Simulation summary

| compound | symmetry | case | functional | remark | result |
|---|---|---|---|---|---|
| wurtzite aluminium nitride | - | hydrogen–hafnium defect pair (Hᵢ–Hf_Al), charge state +1, total spin 1/2, point group approx. Cs | hybrid DFT (HSE06) | this charge is never the stable one | net spin on all the Al atoms 0.06 electrons; net spin on all the H atoms 0.50 electrons; net spin on all the Hf atoms 0.02 electrons; net spin on all the N atoms 0.42 electrons |
| alpha-Al2O3 | R-3c | Hf on Al's site next to interstitial H, charge +1, spin 1/2, about C1 symmetry | DD-PBE0 on HSE06 geometries | this charge is never the stable one | net spin on all the Al atoms 0.00 electrons; net spin on all the H atoms 0.59 electrons; net spin on all the Hf atoms 0.07 electrons; net spin on all the O atoms 0.33 electrons |
| anatase titanium(IV) oxide | I4₁/amd, No. 141 | hydrogen–aluminum defect pair (Hᵢ–Al_Ti), charge state +1, total spin 1/2, point group approx. Cs | DD-PBE0 on HSE06 geometries | a lower, rearranged state exists | net spin on all the Al atoms -0.01 electrons; net spin on all the H atoms 0.00 electrons; net spin on all the O atoms 1.05 electrons; net spin on all the Ti atoms -0.04 electrons |
| cubic yttrium sesquioxide | - | hydrogen–aluminum defect pair (Hᵢ–Al_Y), S = 1/2 center of charge 0 and roughly C1 symmetry, on the Y site coordinated by 6 O at 2.28 Å on average | hybrid DFT (HSE06) | this charge is never the stable one | net spin on all the Al atoms 0.00 electrons; net spin on all the H atoms 0.55 electrons; net spin on all the O atoms 0.44 electrons; net spin on all the Y atoms 0.02 electrons |